RPBE ΔSCF on r2SCAN+rVV10 geometries run on clean Cu(111), O atom (bonded to 3 Cu of the surface) of adsorbed atomic O, 1.14 nm⁻² coverage (remark: not checked against measurements) finished: XPS chemical shift of O 1s vs. O bonded to 2 H in H2O(g) (adsorbate-free surface work function added) = -6.47 eV
LAK ΔSCF on r2SCAN geometries run on InGaZnO4 with an amorphous structure, O atom (of a hydroxyl; neighbours Zn at 2.04 Å (which has 4 O), Zn at 2.09 Å (5 O), In at 2.15 Å (6 O); H at 0.987 Å; 0.99 Å from the defect) at interstitial H (charge +1; as a hydroxyl; nearest metals Zn at 2.4 Å, Zn at 2.5 Å, Zn at 2.6 Å, In at 2.7 Å and Zn at 2.9 Å) (remark: a learned potential made the glass; includes a lasting rearrangement of the glass; without the cell's charged background, about 0.2 eV higher per unit of positive charge) finished: O 1s core-level binding energy shift relative to the O average in the defect-free film = 1.57 eV
PBEsol ΔSCF on r2SCAN+rVV10 geometries run on bare RuAl(110), O atom (bonded to W, and to Al and Ru of the surface) of intact adsorbed WOCl4, coverage 1.00 per nm² (remark: not checked against measurements; at best metastable, as a reacted form is lower) finished: ΔBE(O 1s) vs. O bonded to W in WOCl4(g) (adsorbate-free surface work function Φ added) = -3.06 eV
HSE06 ΔSCF on r2SCAN+rVV10 geometries run on hydroxylated monoclinic HfO2 (-111) facet with 2.3 terminal OH and 2.3 μ-OH groups per nm², O atom (in C8H21HfN2O; bonded to H and Hf, and to Hf of the surface; donating an H bond to O) of the adsorbed product of the step O-Hf(NEt2)3* + H2O → O-Hf(NEt2)2(OH)* + HNEt2 (earlier: Hf(NEt2)4 binds at O-H and loses NEt2 as HNEt2), 0.76 nm⁻² coverage (remark: not checked against measurements; the product may have lower forms) finished: O 1s binding energy shift relative to O bonded to 2 H in gas-phase H2O = -3.19 eV
r2SCAN ΔSCF on r2SCAN+rVV10 geometries run on clean Ru(0001), O atom (bonded to C, and to Ru of the surface; accepting an H bond from O) of intact adsorbed acetylacetone (enol), 0.99 nm⁻² coverage (remark: not checked against measurements) finished: core-level O 1s binding-energy shift (relative to O bonded to C in gaseous Hacac, after adding the adsorbate-free surface's work function) = -1.04 eV, initial-state part of the O 1s shift (relative to O bonded to C in gaseous Hacac, after adding the adsorbate-free surface's work function) = 1.83 eV, final-state (screening) part of the O 1s shift (relative to O bonded to C in gaseous Hacac, after adding the adsorbate-free surface's work function) = -2.87 eV
r2SCAN ΔSCF run on baddeleyite (ZrO2), pair made of a missing oxygen atom and oxygen-site fluorine, charge -1, on the O site with 4 Zr at 2.15 to 2.27 Å and the O site with 3 Zr at 2.05 to 2.16 Å, atom: O with 3 Zr at 2.05 to 2.15 Å, 3.6 Å from the defect (remark: such values missed their lab check) finished: oxygen 1s core-electron binding energy minus its value at the same site in the defect-free lattice = -0.45 eV, O 1s core-level shift with respect to the site-averaged pristine bulk value = -0.68 eV, initial-state term of ΔEB(O 1s) (defective minus perfect crystal, same site) = -0.34 eV, ΔEB(O 1s) due to final-state effects (vs. the same site in the pristine host) = -0.11 eV
r2SCAN ΔSCF run on beta-Ga2O3, gallium-site bismuth, charge 0, on the Ga site with 6 O at 1.94 to 2.07 Å, atom: O with 3 Ga at 1.86 to 1.99 Å, 3.1 Å from the defect (remark: such values missed their lab check) finished: oxygen 1s core-electron binding energy minus its value at the same site in the defect-free lattice = 0.26 eV, O 1s core-level shift with respect to the site-averaged pristine bulk value = 0.38 eV, initial-state term of ΔEB(O 1s) (defective minus perfect crystal, same site) = 0.41 eV, ΔEB(O 1s) due to final-state effects (vs. the same site in the pristine host) = -0.15 eV
r2SCAN ΔSCF on r2SCAN+rVV10 geometries run on α-cristobalite SiO2(101) with 4.9 single silanols per nm², O atom (in a molecule with no bond to the surface; bonded to H and C; donating an H bond to O) of intact adsorbed acetic acid, coverage 0.61 per nm² (remark: not checked against measurements) finished: O 1s core-level shift (CLS) from the O with H and C as bonded neighbors in an isolated AcOH molecule = -0.46 eV, initial-state part of the O 1s shift (relative to O bonded to H and C in gaseous AcOH) = 0.53 eV, final-state (screening) part of the O 1s shift (relative to O bonded to H and C in gaseous AcOH) = -0.99 eV
PBEsol ΔSCF on r2SCAN+rVV10 geometries run on clean (0001) face of Al2O3 in the alpha phase, O atom (bonded to H and C, and to Al of the surface) of intact adsorbed iPrOH, 0.73 nm⁻² coverage (remark: not checked against measurements) finished: core-level O 1s binding-energy shift (relative to O bonded to H and C in gaseous iPrOH) = 1.22 eV
HSE06 ΔSCF on r2SCAN+rVV10 geometries run on 2×1-reconstructed Si(100) slab with both atoms of every dimer singly H-terminated, O atom (in CO; bonded to C) of reacted CO (inserted into a surface Si-Si bond), 0.85 nm⁻² coverage (remark: not checked against measurements; other products may be lower; less sure, as electrons probably drifted into a level that the hole pulls down) finished: O 1s binding energy shift relative to O bonded to C in gas-phase CO = -7.05 eV
r2SCAN ΔSCF run on amorphous In-Ga-Zn oxide (In:Ga:Zn = 1:2:1), O atom (neighbours Ga at 1.85 Å (which has 4 O), Zn at 1.95 Å (4 O), In at 2.09 Å (4 O); 3.35 Å from the defect) at an O vacancy (charge 0; the missing O was bonded to 1 In, 2 Ga and 1 Zn; nearest metals Ga at 1.6 Å, In at 1.6 Å, Zn at 1.9 Å, Ga at 3.2 Å and Ga at 3.2 Å) (remark: not checked against measurements; a learned potential made the glass; includes a lasting rearrangement of the glass) finished: O 1s core-level binding energy shift relative to the O average in the defect-free film = -0.58 eV
HSE06 ΔSCF on r2SCAN geometries run on a-InGaZnO (In:Ga:Zn = 1:3:6), O atom (neighbours Zn at 1.88 Å (which has 4 O), Zn at 1.99 Å (4 O), Zn at 2.03 Å (4 O), Zn at 2.09 Å (4 O); 3.8 Å from the defect) at an O vacancy (charge 0; the missing O was bonded to 2 Ga and 2 Zn; nearest metals Ga at 1.4 Å, Ga at 1.6 Å, Zn at 2.1 Å, Zn at 2.5 Å and Zn at 3.3 Å) (remark: not checked against measurements; a learned potential made the glass) finished: O 1s core-level binding energy shift relative to the O average in the defect-free film = -0.35 eV